r2SCAN run on ZnPo [F-43m], neutral Po vacancy, 32-atom cell, Po-rich finished: defect formation energy = 3.26 eV
PBEsol run on Ag6Zn6Sn [C2/m], V(Zn)^0 (site 2 of 3), 26-atom cell, from the pure elements finished: defect formation energy = 0.75 eV
r2SCAN run on MgZn5O6 [Pm], V(Zn)^0 (site 2 of 5), 24-atom cell, from the pure elements finished: defect formation energy = 6.04 eV
PBEsol run on Ga2Al4N3P3 [P3m1], V(N)^0 (site 1 of 3), 48-atom cell, from the pure elements finished: defect formation energy = 3.72 eV
r2SCAN run on HfZr2TaSe8 [C2/m], V(Se)^0 (site 1 of 4), 24-atom cell, from the pure elements (remark: doubtful: it includes the strain energy of another functional's geometry) finished: defect formation energy = 3.74 eV
HSE06 run on Ag12CuIn3 [P4/mmm], V(Ag)^0 (site 1 of 5), 32-atom cell, from the pure elements (remark: doubtful: it includes the strain energy of another functional's geometry) finished: defect formation energy = 0.62 eV
optB88-vdW run on TiPt3Se8 [P-3m1], Se(Pt)^0 (site 2 of 2), 36-atom cell, from the pure elements (remark: doubtful: it includes the strain energy of another functional's geometry) finished: defect formation energy = 1.51 eV
PBEsol run on ordered In0.5Ga0.5P0.25Sb0.75 [P3m1], P(i)^0, 32-atom cell, from the pure elements (remark: doubtful) finished: defect formation energy = 1.77 eV
rVV10 run on ordered Sn0.5Ge0.5Sb2Te4 [Pm], V(Sb)^0 (site 3 of 4), 28-atom cell, from the pure elements finished: defect formation energy = 1.20 eV
HSE06 run on Ca2CdSbBi [Cmc2_1], Sb(Cd)^0, 30-atom cell, from the pure elements (remark: doubtful: it includes the strain energy of another functional's geometry) finished: defect formation energy = 1.85 eV
r²SCAN+SOC run on AuCu14Zn [Amm2], C(i)^0, 48-atom cell, from the pure elements (remark: doubtful: it includes the strain energy of another functional's geometry) finished: defect formation energy = 2.35 eV
rev-vdW-DF2 run on Y5Rh2Pt [Fmmm], Pt(Rh)^0, 32-atom cell, from the pure elements (remark: doubtful: it includes the strain energy of another functional's geometry) finished: defect formation energy = -0.80 eV
SCAN run on ordered Ge0.5Si0.5O2 [P222_1], V(O)^0 (next to 2 Si), 24-atom cell, from the pure elements (remark: doubtful: it includes the strain energy of another functional's geometry) finished: defect formation energy = 5.82 eV
LDA run on ordered ZnSe0.5Te0.5 [R3m], Te(Zn)^0 (next to 3 Se and 1 Te), 28-atom cell, from the pure elements (remark: doubtful: it includes the strain energy of another functional's geometry) finished: defect formation energy = 2.36 eV
SevenNet-0 (machine-learned potential) run on Ga3Al4As7 [Cm], V(Al)^0 (site 1 of 4), 28-atom cell, from the pure elements finished: defect formation energy = 2.51 eV
MACE-MPA-0 (machine-learned potential) run on Sc2Se [P-3m1], neutral H interstitial, 27-atom cell, from the pure elements finished: defect formation energy = -1.15 eV
LDA run on ordered TiVGe0.5Si0.5 [P4mm], Ge(Ti)^0 (next to 4 Ge and 1 Si), 24-atom cell, from the pure elements (remark: doubtful: it includes the strain energy of another functional's geometry) finished: defect formation energy = 3.38 eV
r²SCAN+D3(BJ)+SOC run on Pd9Au2Zn [P4/mmm], N(i)^0, 24-atom cell, from the pure elements (remark: doubtful: it includes the strain energy of another functional's geometry) finished: defect formation energy = 1.23 eV
MACE-MPA-0 (machine-learned potential) run on GaAl6PAs6 [R3m], P(i)^0, 42-atom cell, from the pure elements finished: defect formation energy = 2.30 eV
WC run on Cd3HgZn2Te6 [Pm], V(Zn)^0 (site 2 of 2), 24-atom cell, from the pure elements (remark: doubtful: it includes the strain energy of another functional's geometry) finished: defect formation energy = 2.19 eV
PBEsol run on ordered CdS0.75Se0.25 [P-4m2], V(S)^0 (site 2 of 2), 32-atom cell, from the pure elements finished: defect formation energy = 2.81 eV
r2SCAN run on TaSi2C3 [Cm], V(Si)^0 (site 4 of 4), 36-atom cell, from the pure elements finished: defect formation energy = 2.60 eV
HSE06 run on Cs2TlCl5 [I4mm], neutral Cl vacancy (1-fold site), 32-atom cell, from the pure elements (remark: doubtful: it includes the strain energy of another functional's geometry) finished: defect formation energy = 1.64 eV
PBEsol run on Hf4ZnN2 [P21/m], neutral N interstitial, 28-atom cell, from the pure elements finished: defect formation energy = -1.49 eV